DFT results

[r²SCAN] monoclinic zirconium dioxide, Mgᵢ diffusion, path: the lowest for long-range travel, charge +2 (remark: a rival form or path lies close; not checked against measurements): energy barrier to migration with the cell volume changed hydrostatically by -1.5% = 2.685 eV, energy barrier to migration with the cell volume changed hydrostatically by +1.5% = 2.425 eV, diffusion barrier under uniaxial [100] loading, strain -1% = 2.591 eV, diffusion barrier under uniaxial [100] loading, strain +1% = 2.518 eV
[PBEsol] ruthenium, migration of the Re_Ru–v_Ru pair, path: the lowest for long-range travel (remark: a rival form or path lies close; this method missed its lab check): energy barrier to migration with the cell volume changed hydrostatically by -1.5% = 2.562 eV, energy barrier to migration with the cell volume changed hydrostatically by +1.5% = 2.397 eV, migration barrier E_m (ε_biaxial = -2%, (001) plane) = 2.608 eV, migration barrier E_m (ε_biaxial = +2%, (001) plane) = 2.280 eV, migration energy at -1% strain under uniaxial stress along [100], most favorable orientation = 2.447 eV, migration energy at +1% strain under uniaxial stress along [100], most favorable orientation = 2.415 eV
[r²SCAN] germanium, Ptᵢ diffusion, path: the lowest for long-range travel, charge 0 (remark: this method missed its lab check): energy barrier to migration with the cell volume changed hydrostatically by -1.5% = 0.485 eV, energy barrier to migration with the cell volume changed hydrostatically by +1.5% = 0.522 eV, lowest migration barrier over all orientations under -2% biaxial strain in the (001) plane = 0.443 eV, lowest migration barrier over all orientations under +2% biaxial strain in the (001) plane = 0.503 eV, migration energy at -1% strain under uniaxial stress along [110], most favorable orientation = 0.466 eV, migration energy at +1% strain under uniaxial stress along [110], most favorable orientation = 0.488 eV
[r²SCAN] alpha-Al2O3 (R-3c), Ca migration by the interstitial mechanism, path: the lowest for long-range travel, charge +2 (remark: a rival form or path lies close; not checked against measurements): energy barrier to migration with the cell volume changed hydrostatically by -1.5% = 3.549 eV, energy barrier to migration with the cell volume changed hydrostatically by +1.5% = 3.210 eV, migration barrier E_m (ε_biaxial = -2%, (001) plane) = 2.734 eV, migration barrier E_m (ε_biaxial = +2%, (001) plane) = 3.904 eV, migration energy at -1% strain under uniaxial stress along [100], most favorable orientation = 3.285 eV, migration energy at +1% strain under uniaxial stress along [100], most favorable orientation = 3.492 eV
[PBEsol] rock-salt TiC (Fm-3m), O migration by the interstitial mechanism, path: the lowest for long-range travel (remark: not checked against measurements): energy barrier to migration with the cell volume changed hydrostatically by -1.5% = 4.378 eV, energy barrier to migration with the cell volume changed hydrostatically by +1.5% = 4.268 eV, migration barrier E_m (ε_biaxial = -2%, (001) plane) = 4.446 eV, migration barrier E_m (ε_biaxial = +2%, (001) plane) = 4.209 eV, diffusion barrier under uniaxial [100] loading, strain -1% = 4.344 eV, diffusion barrier under uniaxial [100] loading, strain +1% = 4.298 eV
[PBEsol] iridium, migration of the Pt_Ir–v_Ir pair, path: the lowest for long-range travel (remark: a rival form or path lies close; this method missed its lab check): energy barrier to migration with the cell volume changed hydrostatically by -1.5% = 2.939 eV, energy barrier to migration with the cell volume changed hydrostatically by +1.5% = 2.696 eV, lowest migration barrier over all orientations under -2% biaxial strain in the (111) plane = 2.930 eV, lowest migration barrier over all orientations under +2% biaxial strain in the (111) plane = 2.476 eV, migration energy at -1% strain under uniaxial stress along [100], most favorable orientation = 2.760 eV, migration energy at +1% strain under uniaxial stress along [100], most favorable orientation = 2.625 eV
[PBEsol] Nb (Im-3m), Mo migration by the vacancy mechanism, path: the lowest for long-range travel, on Nb's site, paired with a vacancy of Nb (remark: this method makes the host too soft in shear; a rival form or path lies close; an unconfirmed saddle; this method missed its lab check): energy barrier to migration with the cell volume changed hydrostatically by -1.5% = 1.137 eV, energy barrier to migration with the cell volume changed hydrostatically by +1.5% = 1.132 eV, lowest migration barrier over all orientations under -2% biaxial strain in the (110) plane = 1.041 eV, lowest migration barrier over all orientations under +2% biaxial strain in the (110) plane = 1.062 eV, migration energy at -1% strain under uniaxial stress along [100], most favorable orientation = 1.123 eV, migration energy at +1% strain under uniaxial stress along [100], most favorable orientation = 1.121 eV
[r²SCAN] magnesium oxide, Bᵢ diffusion, path: the lowest for long-range travel, charge +3 (remark: not checked against measurements): energy barrier to migration with the cell volume changed hydrostatically by -1.5% = 2.709 eV, energy barrier to migration with the cell volume changed hydrostatically by +1.5% = 2.525 eV, lowest migration barrier over all orientations under -2% biaxial strain in the (001) plane = 2.531 eV, lowest migration barrier over all orientations under +2% biaxial strain in the (001) plane = 2.090 eV, migration energy at -1% strain under uniaxial stress along [110], most favorable orientation = 2.600 eV, migration energy at +1% strain under uniaxial stress along [110], most favorable orientation = 2.400 eV
[r²SCAN] zinc oxide, Cuᵢ diffusion, path: the lowest for long-range travel within one plane, charge +1 (remark: a rival form or path lies close; not checked against measurements): energy barrier to migration with the cell volume changed hydrostatically by -1.5% = 0.434 eV, energy barrier to migration with the cell volume changed hydrostatically by +1.5% = 0.507 eV, migration barrier E_m (ε_biaxial = -2%, (001) plane) = 0.472 eV, migration barrier E_m (ε_biaxial = +2%, (001) plane) = 0.498 eV, migration energy at -1% strain under uniaxial stress along [100], most favorable orientation = 0.472 eV, migration energy at +1% strain under uniaxial stress along [100], most favorable orientation = 0.467 eV
[r²SCAN] 3C-silicon carbide (F4̄3m, #216), migration of the Ge_Si–v_Si pair, path: the lowest for long-range travel, charge 0 (remark: a rival form or path lies close; not checked against measurements): energy barrier to migration with the cell volume changed hydrostatically by -1.5% = 4.921 eV, energy barrier to migration with the cell volume changed hydrostatically by +1.5% = 4.464 eV, lowest migration barrier over all orientations under -2% biaxial strain in the (001) plane = 4.696 eV, lowest migration barrier over all orientations under +2% biaxial strain in the (001) plane = 4.060 eV, migration energy at -1% strain under uniaxial stress along [110], most favorable orientation = 4.782 eV, migration energy at +1% strain under uniaxial stress along [110], most favorable orientation = 4.598 eV
[r²SCAN] indium phosphide, Naᵢ diffusion, path: the lowest for long-range travel, charge +1 (remark: this method missed its lab check): energy barrier to migration with the cell volume changed hydrostatically by -1.5% = 0.921 eV, energy barrier to migration with the cell volume changed hydrostatically by +1.5% = 0.882 eV, lowest migration barrier over all orientations under -2% biaxial strain in the (001) plane = 0.919 eV, lowest migration barrier over all orientations under +2% biaxial strain in the (001) plane = 0.872 eV, migration energy at -1% strain under uniaxial stress along [110], most favorable orientation = 0.884 eV, migration energy at +1% strain under uniaxial stress along [110], most favorable orientation = 0.874 eV
[r²SCAN] beta-silicon nitride (P6₃/m, #176), Caᵢ diffusion, path: the lowest for long-range travel along one line, charge +2 (remark: not checked against measurements): energy barrier to migration with the cell volume changed hydrostatically by -1.5% = 0.173 eV, energy barrier to migration with the cell volume changed hydrostatically by +1.5% = 0.150 eV, migration barrier E_m (ε_biaxial = -2%, (001) plane) = 0.218 eV, migration barrier E_m (ε_biaxial = +2%, (001) plane) = 0.119 eV, diffusion barrier under uniaxial [100] loading, strain -1% = 0.169 eV, diffusion barrier under uniaxial [100] loading, strain +1% = 0.155 eV
[r²SCAN] gallium nitride, Alᵢ diffusion, path: the lowest for long-range travel within one plane, charge +1 (remark: a rival form or path lies close; not checked against measurements): energy barrier to migration with the cell volume changed hydrostatically by -1.5% = 1.525 eV, energy barrier to migration with the cell volume changed hydrostatically by +1.5% = 1.507 eV, migration barrier E_m (ε_biaxial = -2%, (001) plane) = 1.660 eV, migration barrier E_m (ε_biaxial = +2%, (001) plane) = 1.372 eV, migration energy at -1% strain under uniaxial stress along [100], most favorable orientation = 1.507 eV, migration energy at +1% strain under uniaxial stress along [100], most favorable orientation = 1.483 eV
[r²SCAN] bixbyite In2O3 (Ia-3), Si migration by the interstitial mechanism, path: the lowest for long-range travel, charge +4 (remark: not checked against measurements): energy barrier to migration with the cell volume changed hydrostatically by -1.5% = 2.237 eV, energy barrier to migration with the cell volume changed hydrostatically by +1.5% = 2.449 eV, lowest migration barrier over all orientations under -2% biaxial strain in the (001) plane = 2.095 eV, lowest migration barrier over all orientations under +2% biaxial strain in the (001) plane = 2.254 eV, migration energy at -1% strain under uniaxial stress along [110], most favorable orientation = 2.235 eV, migration energy at +1% strain under uniaxial stress along [110], most favorable orientation = 2.354 eV
[r²SCAN] carbon (Fd3̄m, #227), Bᵢ diffusion, path: the lowest for long-range travel, charge -1 (remark: a rival form or path lies close; this method missed its lab check): energy barrier to migration with the cell volume changed hydrostatically by -1.5% = 4.008 eV, energy barrier to migration with the cell volume changed hydrostatically by +1.5% = 4.061 eV, lowest migration barrier over all orientations under +2% biaxial strain in the (001) plane = 3.884 eV, migration energy at -1% strain under uniaxial stress along [110], most favorable orientation = 4.017 eV, migration energy at +1% strain under uniaxial stress along [110], most favorable orientation = 3.987 eV
[r²SCAN] ordered Hf₀.₅Zr₀.₅O₂ (Pc, #7), Geᵢ diffusion, an ordered alloy, path: the lowest for long-range travel along one line, charge 0 (remark: a rival form or path lies close; not checked against measurements): energy barrier to migration with the cell volume changed hydrostatically by -1.5% = 1.421 eV, energy barrier to migration with the cell volume changed hydrostatically by +1.5% = 1.301 eV, migration barrier E_m (ε_biaxial = -2%, (001) plane) = 1.370 eV, migration barrier E_m (ε_biaxial = +2%, (001) plane) = 1.304 eV, diffusion barrier under uniaxial [100] loading, strain -1% = 1.290 eV, diffusion barrier under uniaxial [100] loading, strain +1% = 1.432 eV